First-principles data

Within DFT-r2SCAN, Ba3 O6 Zr2 (space group I4/mmm) is found to have an incompressibility of 100 GPa.
Within DFT-r2SCAN, Be2 C2 Si1 (space group P42/nmc) is found to have an incompressibility of 199 GPa.
Al2 Rh1 (space group Fm-3m) was studied in DFT-r2SCAN, where its incompressibility equals 136 GPa.
Within DFT-r2SCAN, 6H-barium ruthenate is found to have an incompressibility of 146 GPa.
Within DFT-r2SCAN, Ti4Ni11Pt (space group C2/m) is found to have an incompressibility of 217 GPa.
Within r²SCAN+rVV10, AgMg2AlSe4 (space group I-42m) is found to have an incompressibility of 55 GPa.
Al1 Co1 Ta2 W6 (space group Pmma) was studied in DFT-r2SCAN, where its incompressibility equals 253 GPa.
Al3 Li1 Pd2 (space group P-3m1) was studied in DFT-r2SCAN, where its incompressibility equals 129 GPa.